DFT results

r2SCAN+SOC run on barium zirconium phosphide BaZrP2 in R-3m, neutral Ba vacancy (VBa), 28-site supercell, all Δμ = 0 relative to the elemental phases finished: formation energy = 4.1 eV
PBEsol+D3(BJ) run on magnesium cadmium zinc sulfide MgCd2Zn3S6 in P3m1, Se atom occupying a S lattice site (SeS) (site 3 of 6), 1 out of 24 finished: calculated maximum bandgap in the neighbourhood of the Fermi energy = 1.196 eV, calculated E_gap (HOMO-LUMO) = 1.196 eV
r2SCAN+D3(BJ) run on barium iridium arsenide BaIrAs2 in Cmcm finished: E_form = -0.9 eV per atom
r²SCAN run on rock-salt zinc oxide, P atom occupying an O lattice site (PO), 1 out of 27 finished: substitutional energy = 6.1 eV
r²SCAN run on CaZnPH in Cmc21 finished: a = 4.003 angstrom, unit-cell parameter b = 6.930 angstrom, unit-cell parameter c = 9.599 angstrom, density = 3.428 g cm⁻³, average nearest-neighbor distance = 2.045 angstrom, mean separation ⟨d⟩ between phosphorus and its 3 closest neighbors = 2.401 angstrom
LDA (VWN) run on Cr-Pt compound CrPt3 in P63/mmc finished: magnetization M = 0.6 μB/atom [measured: CrPt3 (Cu3Au type, Pm-3m): saturation moment per atom 0.545 μB (0 K, ordered state)]
PBEsol+DMFT run on chromium titanium hafnium nitride Cr2TiHf2N5 in R-3m, neutral Cr on the Ti site (CrTi), 40-atom supercell finished: largest persistent d-electron local moment in the paramagnet = 2.698 μB, max. d-shell μ_inst = 2.991 μB
LDA run on Zr-Ru-Co-Ga compound ZrRuCoGa in F-43m finished: electronic DOS in a window of about ±0.4 eV centered on the Fermi energy = 0.309 states/eV per atom